The neutral Cu interstitial in SnOS in P213, no. 198 (24-atom cell, μi = μi(pure element)) was studied in revPBE+D3(BJ) (remark: doubtful: it includes the strain energy of another functional's geometry), where its formation energy equals 1.6 eV. Within optB86b-vdW, LaOI (lanthanum oxide iodide) in P4/nmm, no. 129 is found to have an average electron effective mass of 0.85 mₑ. Cr substituting for Mn in H4MnO2Cl2 in C2/m (1 in 4) was studied in DFT (r2SCAN) (remark: not the ground state), where its total spin magnetic moment of the cell equals 19 Bohr magnetons and its largest atomic spin magnetic moment equals 4.131 Bohr magnetons. The (010) facet of intermetallic Fe3CoPdNi in Cm, no. 8 (5.4 Å slab) was studied in DFT (PBEsol), where its mean nearest-neighbour distance equals 2.406 angstrom, its slab thickness between the outermost nuclei equals 3.890 angstrom and its shortest interatomic distance d_min equals 2.359 angstrom. Hf3Ge3N4O6 in Amm2, no. 38 was studied in r2SCAN+rVV10 (remark: doubtful: the cell and its end members may not have kept one structure), where its ΔE_mix vs. Cmcm Hf3N2O3 and Cmcm Ge3N2O3 equals 110.5 meV atom⁻¹. Within DFT (PBEsol), intermetallic RuCuAl4 in P4/mmm, no. 123 is found to have a unit-cell edge length a of 4.271 angstrom and a lattice parameter c of 5.391 angstrom. Within PET-MAD-S 1.6 (machine-learned potential), Cs2NaAgF6 (cesium sodium silver fluoride) in I4/mmm, no. 139 is found to have an E_f of -2.3 eV per atom. Within r2SCAN+D3(BJ), an ultrathin sheet of ordered AlTe0.5Se0.5 in R3m, no. 160 (2-layer stack) (remark: doubtful) is found to have an electron affinity χ of 3.9 eV.